Calculated properties

Task: estimate the r2SCAN result for an O atom (bonded to 2 Ga and 1 Zn; 2.84 Å from the defect) at an O vacancy holding one H (charge +1; as H on metal; the missing O was bonded to 3 In and 1 Ga; nearest metals Ga at 1.9 Å, In at 2.3 Å, In at 2.4 Å, In at 2.5 Å and In at 3.0 Å) in InGaZnO4 in a low-density amorphous state at 5.53 g/cm³ (remark: such values missed their lab check; a learned potential made the glass).
Answer: oxygen-17 quadrupolar coupling C_Q 4.81 MHz and electric field gradient asymmetry parameter 0.58

Q: What does r2SCAN give for an O atom (bonded to 2 In and 2 Zn at 1.97 to 2.09 Å) in amorphous In-Ga-Zn-O (In:Ga:Zn = 2:3:1) (defect-free, quenched sample 1) (remark: such values missed their lab check; a learned potential made the glass)?
A: The oxygen-17 quadrupolar coupling C_Q is 2.70 MHz and the electric field gradient asymmetry parameter is 0.72.

Q: What does HSE06 on r2SCAN geometries give for an O atom (bonded to 2 In and 1 Ga; 2.87 Å from the defect) at an O vacancy (charge +2; the missing O was bonded to 2 In and 2 Zn; nearest metals In at 2.2 Å, Zn at 2.3 Å, Zn at 2.4 Å, In at 2.5 Å and In at 3.4 Å) in amorphous In-Ga-Zn-O (In:Ga:Zn = 4:2:3) (remark: such values missed their lab check; a learned potential made the glass)?
A: The oxygen-17 quadrupolar coupling C_Q is 5.83 MHz.

Q: What does LAK on r2SCAN geometries give for an O atom (bonded to 2 In and 2 Zn; 3.41 Å from the defect) at interstitial H (charge -1; as H on metal; nearest metals Zn at 1.7 Å, In at 1.9 Å, Zn at 2.6 Å, Zn at 2.8 Å and Zn at 3.2 Å) in amorphous In-Zn oxide (In:Zn = 1:3) (remark: such values missed their lab check; a learned potential made the glass; usually not the lowest form at this charge)?
A: The oxygen-17 quadrupolar coupling C_Q is 2.03 MHz.

Q: What does HSE06 on r2SCAN geometries give for an O atom (bonded to 1 In, 2 Ga and 1 Zn; 3.22 Å from the defect) at an O vacancy (charge 0; the missing O was bonded to 3 In and 1 Ga; nearest metals Ga at 1.7 Å, In at 2.2 Å, In at 2.5 Å, In at 2.6 Å and Zn at 3.1 Å) in amorphous In-Ga-Zn oxide (In:Ga:Zn = 1:3:2) (remark: such values missed their lab check; a learned potential made the glass)?
A: The oxygen-17 quadrupolar coupling C_Q is -1.85 MHz.

Q: What does r2SCAN with semicore states give for an O atom (bonded to 1 In and 2 Zn at 1.92 to 2.04 Å) in amorphous In-Ga-Zn-O (In:Ga:Zn = 1:3:6) (defect-free, quenched sample 4) (remark: such values missed their lab check; a learned potential made the glass)?
A: The oxygen-17 quadrupolar coupling C_Q is 3.70 MHz.

Q: What does r2SCAN give for an O atom (bonded to 1 Ga and 2 Zn; 2.75 Å from the defect) at an O vacancy holding two H (charge +2; as one H on metal and a hydroxyl; the missing O was bonded to 1 In and 3 Zn; nearest metals In at 2.0 Å, Zn at 2.1 Å, Zn at 2.3 Å, Zn at 2.8 Å and Zn at 3.1 Å) in amorphous In-Ga-Zn-O (In:Ga:Zn = 3:1:1) (remark: such values missed their lab check; a learned potential made the glass)?
A: The oxygen-17 quadrupolar coupling C_Q is 4.35 MHz and the electric field gradient asymmetry parameter is 0.70.

Q: What does LAK on r2SCAN geometries give for an O atom (bonded to 2 In, 1 Ga and 1 Zn at 1.87 to 2.22 Å) in amorphous In-Ga-Zn-O (In:Ga:Zn = 2:1:2) (defect-free, quenched sample 2) (remark: such values missed their lab check; a learned potential made the glass)?
A: The oxygen-17 quadrupolar coupling C_Q is -1.85 MHz.

Task: estimate the LAK on r2SCAN geometries result for an O atom (bonded to 3 Ga; 3.67 Å from the defect) at an O vacancy holding two H (charge 0; as two H on metals; the missing O was bonded to 2 Ga and 1 Zn; nearest metals Ga at 1.8 Å, Zn at 1.9 Å, Ga at 2.2 Å, Zn at 3.2 Å and Ga at 3.2 Å) in amorphous Ga-Zn-O with Ga:Zn = 1:1 (remark: such values missed their lab check; a learned potential made the glass).
Answer: oxygen-17 quadrupolar coupling C_Q 5.79 MHz

Q: What does r2SCAN give for an O atom (bonded to 3 In and 1 Zn; 3.37 Å from the defect) at an O vacancy (charge +2; the missing O was bonded to 2 In and 1 Ga; nearest metals In at 2.4 Å, Ga at 2.6 Å, Ga at 2.8 Å, In at 3.0 Å and Ga at 3.2 Å) in amorphous In-Ga-Zn oxide (In:Ga:Zn = 1:2:1) (remark: such values missed their lab check; a learned potential made the glass)?
A: The oxygen-17 quadrupolar coupling C_Q is -3.70 MHz and the electric field gradient asymmetry parameter is 0.22.

Task: estimate the r2SCAN result for an O atom (bonded to 4 In; 2.52 Å from the defect) at an O vacancy (charge 0; the missing O was bonded to 2 In, 1 Ga and 1 Zn; nearest metals Ga at 1.7 Å, In at 2.1 Å, In at 2.4 Å, Zn at 2.7 Å and Zn at 2.9 Å) in amorphous In-Ga-Zn oxide (In:Ga:Zn = 2:1:3) (remark: such values missed their lab check; a learned potential made the glass; it may ionize in a larger cell).
Answer: oxygen-17 quadrupolar coupling C_Q -3.26 MHz and electric field gradient asymmetry parameter 0.46

Task: estimate the LAK on r2SCAN geometries result for an O atom (bonded to 2 In and 1 Zn; 2.31 Å from the defect) at an O vacancy (charge +2; the missing O was bonded to 1 In and 3 Zn; nearest metals In at 2.3 Å, Zn at 2.4 Å, Zn at 2.5 Å, Zn at 2.7 Å and Zn at 3.3 Å) in amorphous In-Zn oxide (In:Zn = 1:2) (remark: such values missed their lab check; a learned potential made the glass).
Answer: oxygen-17 quadrupolar coupling C_Q 4.45 MHz

Task: estimate the LAK on r2SCAN geometries result for an O atom (bonded to 1 Ga and 3 Zn; 3.37 Å from the defect) at an O vacancy holding two H (charge +2; as one H on metal and a hydroxyl; the missing O was bonded to 1 In, 1 Ga and 2 Zn; nearest metals In at 1.8 Å, Zn at 2.0 Å, Zn at 2.2 Å, Ga at 2.4 Å and Zn at 3.6 Å) in amorphous In-Ga-Zn-O (In:Ga:Zn = 2:1:1) (remark: such values missed their lab check; a learned potential made the glass).
Answer: oxygen-17 quadrupolar coupling C_Q -2.26 MHz

Task: estimate the LAK on r2SCAN geometries result for an O atom (bonded to 3 In and 1 Ga; 3.90 Å from the defect) at an O vacancy holding two H (charge +2; as one H on metal and a hydroxyl; the missing O was bonded to 3 In and 1 Zn; nearest metals In at 1.9 Å, In at 2.3 Å, Zn at 2.6 Å, In at 2.8 Å and In at 3.4 Å) in amorphous In-Ga-Zn-O (In:Ga:Zn = 10:1:1) (remark: such values missed their lab check; a learned potential made the glass).
Answer: oxygen-17 quadrupolar coupling C_Q -3.08 MHz

Q: What does r2SCAN give for an O atom (bonded to 2 In and 1 Ga; 2.47 Å from the defect) at interstitial H (charge -1; as a hydroxyl; nearest metals Ga at 2.7 Å, In at 2.7 Å, In at 2.8 Å, In at 2.9 Å and In at 3.1 Å) in amorphous In-Ga-Zn-O (In:Ga:Zn = 2:2:1) (remark: such values missed their lab check; a learned potential made the glass; metals trap two of the electrons, and in HSE06 such forms are almost never as stable as charge +1)?
A: The oxygen-17 quadrupolar coupling C_Q is 5.42 MHz and the electric field gradient asymmetry parameter is 0.69.

Task: estimate the r2SCAN result for an O atom (bonded to 1 Ga and 2 Zn; 2.64 Å from the defect) at an O vacancy holding two H (charge 0; as two H on metals; the missing O was bonded to 3 In and 1 Zn; nearest metals In at 2.1 Å, Zn at 2.3 Å, In at 2.5 Å, In at 2.6 Å and Zn at 3.4 Å) in amorphous In-Ga-Zn-O (In:Ga:Zn = 1:1:2) (remark: such values missed their lab check; a learned potential made the glass; includes a lasting rearrangement of the glass; the sign means little, as η is near 1).
Answer: oxygen-17 quadrupolar coupling C_Q -3.08 MHz and electric field gradient asymmetry parameter 0.99

Task: estimate the r2SCAN result for an O atom (bonded to 4 In; 2.35 Å from the defect) at interstitial H (charge -1; as H on metal; nearest metals In at 1.8 Å, In at 2.0 Å, In at 2.8 Å, In at 3.0 Å and In at 3.4 Å) in amorphous In-Ga-Zn oxide (In:Ga:Zn = 3:1:2) (remark: such values missed their lab check; a learned potential made the glass; usually not the lowest form at this charge; includes a lasting rearrangement of the glass).
Answer: oxygen-17 quadrupolar coupling C_Q 0.16 MHz and electric field gradient asymmetry parameter 0.88

Task: estimate the HSE06 on r2SCAN geometries result for an O atom (bonded to 1 In, 1 Ga and 1 Zn; 2.90 Å from the defect) at an O vacancy holding one H (charge +1; as H on metal; the missing O was bonded to 2 In and 2 Ga; nearest metals Ga at 2.1 Å, In at 2.2 Å, In at 2.2 Å, Ga at 2.4 Å and In at 3.5 Å) in amorphous In-Ga-Zn oxide (In:Ga:Zn = 3:2:1) (remark: such values missed their lab check; a learned potential made the glass).
Answer: oxygen-17 quadrupolar coupling C_Q 4.79 MHz

Task: estimate the HSE06 on r2SCAN geometries result for an O atom (bonded to 2 In and 1 Ga; 2.75 Å from the defect) at an O vacancy holding one H (charge +1; as H on metal; the missing O was bonded to 3 In and 1 Ga; nearest metals Ga at 1.8 Å, In at 2.3 Å, In at 2.4 Å, In at 2.8 Å and In at 3.7 Å) in amorphous In-Ga-O with In:Ga = 3:1 (remark: such values missed their lab check; a learned potential made the glass).
Answer: oxygen-17 quadrupolar coupling C_Q 4.36 MHz

Q: What does HSE06 on r2SCAN geometries give for an O atom (neighbours Ga at 1.92 Å (which has 5 O), In at 2.25 Å (5 O), In at 2.27 Å (5 O), In at 2.43 Å (6 O), In at 2.51 Å (6 O); 2.55 Å from the defect) at interstitial H (charge -1; as H on metal; nearest metals In at 2.1 Å, In at 2.2 Å, In at 2.2 Å, In at 2.9 Å and Zn at 2.9 Å) in amorphous In-Ga-Zn-O (In:Ga:Zn = 5:1:6) (remark: such values missed their lab check; a learned potential made the glass; usually not the lowest form at this charge; the sign means little, as η is near 1)?
A: The oxygen-17 quadrupolar coupling C_Q is 1.97 MHz and the electric field gradient asymmetry parameter is 0.98.

Q: What does r2SCAN give for an O atom (bonded to 4 In at 2.15 to 2.23 Å) in a-In2O3 (defect-free, quenched sample 4) (remark: such values missed their lab check; a learned potential made the glass)?
A: The oxygen-17 quadrupolar coupling C_Q is -2.79 MHz and the electric field gradient asymmetry parameter is 0.69.